Task: estimate the transition-state theory on ωB97M-V//r2SCAN+rVV10 result for tetrakis(dimethylamido)hafnium adsorbed on a full inhibitor layer of phenylphosphonic acid (bound by PhPO3H2 + OH* → PC6H5O3* + H* + H2O; 3.3 per nm²), less one molecule per cell, on non-crystalline HfO2 with 6.7 surface OH groups per square nanometer (1.19 nm² cell) (remark: not checked against measurements; one patch of a glass that a learned potential made; with estimated vibrations).
Answer: Arrhenius activation energy of molecular desorption (250 °C) 0.95 eV, log10 of the rate constant of molecular desorption in s⁻¹ (150 °C) 7.8, log10 of the rate constant of molecular desorption in s⁻¹ (250 °C) 10.0 and log10 of the rate constant of molecular desorption in s⁻¹ (350 °C) 11.4

Q: What does r2SCAN+rVV10 give for MoOCl4 adsorbed on Si(110), with one H on each top Si atom (1.25 nm² cell) (remark: not checked against measurements; an electron probably moves on adsorption)?
A: The molecular adsorption energy (negative if bound) is -0.63 eV.

Q: What does transition-state theory on rev-vdW-DF2//r2SCAN+rVV10 give for the reaction [C4H9S]* + HfCl4 → Cl* + [C4H9S]HfCl3* at a full inhibitor layer of butanethiol (bound by BuSH → C4H9S* + ½ H2; 5.7 per nm²), less one molecule per cell, on 0.25 ML O(hcp)/Ru(0001) in the (2×2) phase (1.76 nm² cell, gas at 10 Pa) (remark: not checked against measurements; from a constrained structure, not a true saddle; the reference layer relaxed to a lower form; the top may be a constrained point on the way into the layer; with estimated vibrations)?
A: The log10 of the rate constant of the reaction from the adsorbed state in s⁻¹ (250 °C) is -7.3.

Task: estimate the transition-state theory on rev-vdW-DF2//r2SCAN+rVV10 result for the reaction Mo(CO)6 → Mo(CO)5* + CO on TiN(111):NH (one NH in each N site of the next layer to grow) (0.93 nm² cell, gas at 10 Pa) (remark: this method missed its lab check on sticking probabilities; a lower path may exist).
Answer: log10 of the net rate per site in s⁻¹, ignoring competing reactions (150 °C) -10.6, log10 of the net rate per site in s⁻¹, ignoring competing reactions (250 °C) -8.4, log10 of the net rate per site in s⁻¹, ignoring competing reactions (350 °C) -6.8 and log10 of the net rate per site in s⁻¹, ignoring competing reactions (450 °C) -5.7

Task: estimate the r2SCAN+rVV10 result for the reaction MoOCl4 → MoCl4* + O* on H/Si0.5Ge0.5(100)-(2×1) (two H per dimer, one on each atom) (1.22 nm² cell) (remark: this method missed its lab check on barriers; a higher saddle may lie on the way; one random arrangement of the alloy; other bonds change too).
Answer: transition-state energy (relative to the separated reactants) 0.02 eV

Q: What does transition-state theory on optB88-vdW//r2SCAN+rVV10 give for the reaction Hf(NMe2)4 → Hf(NMe2)3* + NMe2* (Hf(NMe2)4 = tetrakis(dimethylamido)hafnium) at a full inhibitor layer of (dimethylamino)dimethyl(3,3,3-trifluoropropyl)silane (bound by SiMe2(C2H4CF3)(NMe2) → SiC6H13NF3* + CH3*; 1.3 per nm²) on bare W(110) (1.48 nm² cell, gas at 10 Pa) (remark: not checked against measurements; an unconfirmed saddle; the inhibitors move aside, over an unknown barrier; the product can fall back, so it assumes a further step that takes 1 s; with estimated vibrations)?
A: The log10 of the net rate per site in s⁻¹, ignoring competing reactions (150 °C) is -11.7, the log10 of the net rate per site in s⁻¹, ignoring competing reactions (250 °C) is -12.9 and the log10 of the net rate per site in s⁻¹, ignoring competing reactions (350 °C) is -14.0.

Q: What does r2SCAN+rVV10 give for bis(acetylacetonato)dioxomolybdenum adsorbed on a full inhibitor layer of (dimethylamino)trimethylsilane (bound by SiMe3(NMe2) → SiC5H14N* + ½ H2; 2.0 per nm²) on bare (110) face of molybdenum (1.54 nm² cell) (remark: the inhibitors move aside, over an unknown barrier)?
A: The shortest distance from the molecule's Mo to the surface's Mo is 2.47 Å.

Q: What does HSE06-D3(BJ)//r2SCAN+rVV10 give for the reaction O-H* + MoO2Cl2 → O-MoO2Cl* + HCl at a full inhibitor layer of phenol (bound by phenol + OH* → C6H5O* + H2O; 4.1 per nm²), less one molecule per cell, on non-crystalline SiO2 with 4.1 surface OH groups per square nanometer (1.45 nm² cell) (remark: not checked against measurements; one patch of a glass that a learned potential made; the slab has a lower form)?
A: The transition-state energy (relative to the separated reactants) is 0.99 eV, the activation barrier (from the adsorbed state) is 1.66 eV, the reaction energy (from the separated reactants to the adsorbed products) is 0.82 eV and the reaction energy (from the separated reactants to the separated products) is 0.30 eV.